Simulation summary

compound; system; method; remark; result
polar orthorhombic (Pca21) ZrO2 with Gd on 6.25% of the cation sites and compensating vacancies on 1.56% of the O sites; (001) film at -1% biaxial strain, one quasi-random Zr30Gd2O63 cell, lowest unconstrained path found for polarization reversal in 32 formula units; DFT-LDA; not checked against measurements; activation barrier for ferroelectric switching 16.6 meV per formula unit
Y-substituted wurtzite GaN (33.3% cation-site substitution); (0001) film at +3% biaxial strain, one quasi-random Ga32Y16N48 cell, lowest unconstrained path found for polarization reversal in 48 formula units; r²SCAN; not checked against measurements; activation barrier for ferroelectric switching 45.5 meV per formula unit
Mg-substituted wurtzite ZnO (66.7% cation-site substitution); (0001) film at -2% biaxial strain, one quasi-random Mg32Zn16O48 cell, lowest unconstrained path found for polarization reversal in 48 formula units; GGA-PBEsol; not checked against measurements; activation barrier for ferroelectric switching 62.0 meV per formula unit
Dy-substituted wurtzite AlN (33.3% cation-site substitution); stress-free, one quasi-random Al32Dy16N48 cell, lowest unconstrained path found for polarization reversal in 48 formula units; r²SCAN+rVV10; not checked against measurements; activation barrier for ferroelectric switching 31.7 meV per formula unit
polar orthorhombic (Pca21) ZrO2 with Lu on 12.5% of the cation sites and Ta on 12.5% of the cation sites; stress-free, one quasi-random Zr24Lu4Ta4O64 cell, lowest unconstrained path found for polarization reversal in 32 formula units; r²SCAN; not checked against measurements; activation barrier for ferroelectric switching 26.1 meV per formula unit
polar orthorhombic (Pca21) ZrO2 with Al on 6.25% of the cation sites and compensating vacancies on 1.56% of the O sites; (001) film at +2% biaxial strain, one quasi-random Zr30Al2O63 cell, lowest unconstrained path found for polarization reversal in 32 formula units; DFT-LDA; "not checked against measurements; the polar phase is strongly distorted"; activation barrier for ferroelectric switching 47.2 meV per formula unit
polar orthorhombic (Pca21) ZrO2 with Sc on 6.25% of the cation sites and compensating vacancies on 1.56% of the O sites; (111) film at +2% biaxial strain, one quasi-random Zr30Sc2O63 cell, lowest unconstrained path found for polarization reversal in 32 formula units; r²SCAN; not checked against measurements; activation barrier for ferroelectric switching 11.9 meV per formula unit
wurtzite ZnO with uncompensated vacancies on 4.17% of the O sites; stress-free, Zn48O46 cell, uniform polarization reversal through the layered hexagonal structure; DFT-LDA; not checked against measurements; "activation barrier for ferroelectric switching 136.0 meV per formula unit; end-point energy difference of the switching path (final minus initial) at fixed dopant arrangement -0.1 meV per formula unit; spontaneous polarisation along c, taken as half the switched charge 89.0 μC cm⁻²"
Sc-substituted wurtzite AlN (8.33% cation-site substitution); (0001) film at +3% biaxial strain, one quasi-random Al44Sc4N48 cell, lowest unconstrained path found for polarization reversal in 48 formula units; r²SCAN; not checked against measurements; activation barrier for ferroelectric switching 68.6 meV per formula unit
Ca/Ta co-substituted Pca2₁ ZrO2 (Ca on 3.12% of cation sites, Ta on 6.25% of cation sites); stress-free, one quasi-random Zr29Ta2CaO64 cell, uniform polarization reversal with oxygen crossing the cation planes, through Pbcm; GGA-PBEsol; not checked against measurements; "activation barrier for ferroelectric switching 133.5 meV per formula unit; end-point energy difference of the switching path (final minus initial) at fixed dopant arrangement 0.2 meV per formula unit; spontaneous polarisation along c, taken as half the switched charge 66.3 μC cm⁻²"
Sc-substituted wurtzite AlN (27.1% cation-site substitution); (0001) film at -1% biaxial strain, one quasi-random Al35Sc13N48 cell, lowest unconstrained path found for polarization reversal in 48 formula units; HSE06 on r²SCAN+rVV10 geometries; not checked against measurements; activation barrier for ferroelectric switching 77.9 meV per formula unit
polar orthorhombic (Pca21) ZrO2 with Gd on 6.25% of the cation sites, Ce on 3.12% of the cation sites and compensating vacancies on 1.56% of the O sites; stress-free, one quasi-random Zr29Gd2CeO63 cell, lowest unconstrained path found for polarization reversal in 32 formula units; GGA-PBEsol; not checked against measurements; activation barrier for ferroelectric switching 26.3 meV per formula unit